AcScO3 in Imma, Zr substituting for Ac, 1 in 8; r2SCAN+D3(BJ)-ATM; net spin moment of the cell: 1 μB
La2AgAl7 in P-4m2, neutral La-on-Al antisite (site 2 of 5), 40-atom cell; BEEF-vdW; density of states within about 0.4 eV of the Fermi level: 0.454 states/eV per atom
YNi2Ga, film with its surfaces parallel to the (11-20) planes, thickness: approx. 12 Å, indexing: ordered cell, substitution: Al for outermost Ga; HSE; density of states within about 0.2 eV of the Fermi level: 0.537 states/eV per atom
CsRb3Sc4S8 in R3m; GGA-PBEsol (remark: doubtful); hole mass (harmonic mean over directions): 0.539 m_e
(11-20)-oriented InGa3P3As surface in R3m, 7.9-Å-thick slab; HISS; ionization energy: 5.9 eV
Rh3Ni in Pm-3m; DFT-LDA; magnetic moment: 0.4 μB per atom
LaPdIn4Ga2 in P4/mmm, neutral O_{i}, 32-atom supercell, elemental reference states; MACE-MPA-0 (machine-learned potential); formation energy: -3.0 eV
(100)-oriented Cs2TiClBr5 surface in I4mm, 14.9-Å-thick slab; PET-OMat-S+D3(BJ) (machine-learned potential); surface energy: 0.2 J/m²
PtS in P42/m, Zn_{Pt} (site 3 of 3), substitution level 1/16; GAM; calculated widest gap near the Fermi level: 0.404 eV; calculated gap between filled and empty levels: 0.404 eV; vs experiment: PtS (tetragonal, B17, P42/mmc): band gap 0.64 eV (polycrystal, thermal gap, p-type)
(11-20)-oriented FeCo3 surface in R-3m, 7.4-Å-thick slab; HISS; magnetic moment: 2.2 μB per atom
(10-11)-oriented Ta7Rh6 surface in R-3m, 4.4-Å-thick slab; HSE; work function: 4.1 eV
Si2CGe in Cmm2, As_{Ge} (site 2 of 2), 25% As substitution; GGA-PBEsol; density of states within about 0.4 eV of the Fermi level: 0.146 states/eV per atom
(100)-oriented VPt7 surface in I4/mmm, 9.7-Å-thick slab; MS1; magnetic moment: 0.1 μB per atom
(10-10)-oriented Nb4Mo3Ru2 surface in P-3m1, 7.7-Å-thick slab; rVV10 (remark: doubtful); density of states within about 0.2 eV of the Fermi level: 0.958 states/eV per atom
(11-20)-oriented MgZnGa surface in P-6m2, 13.0-Å-thick slab; HSE; calculated band gap: 0.0 eV
InGaAl2P4 in Pmm2, neutral In_{Al}, 64-atom supercell, elemental reference states; MS1 (remark: doubtful: it includes the strain energy of another functional's geometry); formation energy: 1.2 eV
Ag2HgSnSeSTe2 in Cm; GGA-PBEsol; energy of mixing from Ag2HgSnSe2Te2 and Ag2HgSnS2Te2 in the Fmm2 structure: -1.218 meV/atom
Cu2GeS3 in Imm2, Pb substituting for Ge, 1 in 5; optB88-vdW; density of states within about 0.4 eV of the Fermi level: 0.289 states/eV per atom
HfPt3Se5Te3 in P3m1, Sb_{Se} (site 4 of 5), substitution level 1/15; r2SCAN+D3(BJ); substitution energy: 0.0 eV
La2GeI2 in R-3m, Te_{I}, 12.5% Te substitution; rev-vdW-DF2 (remark: doubtful: the moment doesn't fit the electron count, so bands are partly filled on this k-mesh); net spin moment of the cell: 0.592 μB; largest spin moment on one atom: 0.094 μB
MgZr2Sn in I4/mmm; GGA-PBEsol; formation energy: -0.4 eV per atom
Sn3Ge3Cl16 in P1; HSE; electron effective mass: 1.44 electron masses
Mg2Ir2Ga in P4/mbm, neutral v_{Ga}, supercell of 40 atoms; r²SCAN; density of states within about 0.4 eV of the Fermi level: 0.375 states/eV per atom
LaMnSiN in P4/nmm, Zn_{Mn}, substitution level 1/8; PBEsol+DMFT; largest lasting moment of a d shell in the paramagnet: 1.962 μB; largest instantaneous moment of a d shell: 2.640 μB
Cd4ZnTe5 in Cm, (010) surface, 9.0 Å film; N12; calculated smallest direct gap: 1.488 eV; vs experiment: Cd0.8Zn0.2Te (alloy, F-43m): optical gap 1.57 eV (300 K, transmission cut-on energy, optical transmission)
In2Ga2PSb3 in R-3m; GGA-PBEsol; volume: 23 Å³ per atom
ScHfSn, (100) film, about 8 Å thick ({110} on the underlying tetragonal axes), with Zr for the outermost Sc; r²SCAN; density of states within about 0.2 eV of the Fermi level: 1.014 states/eV per atom
Ca2Pd4AgSb3 in P-4m2, neutral Pd_{Sb} (4-fold site), 30-atom supercell, elemental reference states; TM (remark: doubtful: it includes the strain energy of another functional's geometry); formation energy: 1.8 eV
CePd2Zn3 in P6/mmm, Ag substituting for Zn, 1 in 18; GGA-PBEsol; density of states within about 0.4 eV of the Fermi level: 1.833 states/eV per atom; spin polarisation near the Fermi level: 43.09 %; net spin moment of the cell: 4.856 μB; largest spin moment on one atom: 0.640 μB
Hf2PdGe2 in P4/mbm, In_{Ge}, substitution level 1/12; WC (remark: doubtful: it includes the strain energy of another functional's geometry); substitution energy: 1.6 eV
ilmenite-type LiNbO3 in R-3, Ge_{Li}, substitution level 1/8; GGA-PBEsol (remark: doubtful: the moment doesn't fit the electron count, so bands are partly filled on this k-mesh); net spin moment of the cell: 0.852 μB; largest spin moment on one atom: 0.059 μB
Pd5CdP in P4/mmm, S substituting for P, 1 in 4; TM; density of states within about 0.4 eV of the Fermi level: 0.391 states/eV per atom